Formula & Space group & Functional & Bulk elastic modulus [GPa] \\
\hline
Hg5CdS3Se3 & Cm, No. 8 & Stillinger-Weber (force field) & 59 \\
Cu-Sn compound CuSn4 & Ccce, No. 68 & r2SCAN & 56 \\
W-Pt-Cu compound WPt2Cu & P4/mmm, No. 123 & PET-MAD-S 1.6 (machine-learned potential) & 212 \\
La-Ru-Cu compound La4RuCu3 & Pmm2, No. 25 & PBEsol & 58 \\
YAuCuSi2 & I-4m2 & PET-OMAD-S (machine-learned potential) & 121 \\
Ni3Ir3GeSi5 & Pmm2, No. 25 & MACE-MPA-0 (machine-learned potential) & 172 \\
YLa2SbP & Pmc21, No. 26 & PET-OMAD-S (machine-learned potential) & 60 \\
barium strontium chloride Ba2SrCl6 & P-62m, No. 189 & PET-OMat-S (machine-learned potential) & 34 \\
Zn2Ge2SbP3 & C2, No. 5 & PBEsol & 73 \\
Zr-Ti-Au compound Zr2TiAu & P4/mmm, No. 123 & PET-OMAD-S (machine-learned potential) & 111 \\
Ca-Ag-Zn compound Ca5Ag4Zn & P4/mmm, No. 123 & MACE-MPA-0 (machine-learned potential) & 31 \\
vanadium nickel phosphide V4Ni2P3 & Amm2, No. 38 & MACE-MPA-0 (machine-learned potential) & 191 \\
Ca-Pd-Pt-In compound Ca4PdPt3In2 & P1, No. 1 & PBEsol & 74 \\
GaBSi4P2 & I-4, No. 82 & LDA & 102 \\
Hf3SiN & Cmcm & PET-MAD-S 1.6 (machine-learned potential) & 158 \\
BaSeS & Cc, No. 9 & optB88-vdW & 35 \\